Calculations on the band of the scissor of CH2 bonded to two C (mixed with the bend of CH bonded to two C and Ir; C-C stretch of CH bonded to two C and Ir; 5 modes per cell) at the reacting site after the step O-H* + Ir(EtCp)(cod) → O-Ir(cod)* + EtCpH (cod = 1,5-cyclooctadiene) on α-cristobalite SiO2(101) with 4.9 single silanols per nm² (1.6 nm² cell) with DFT (PBEsol) (remark: not checked against measurements; another conformer than in r2SCAN+rVV10; the product may have lower forms; rough, from few k-points) yield an in-plane infrared intensity I_x + I_y per cell of 19 km/mol.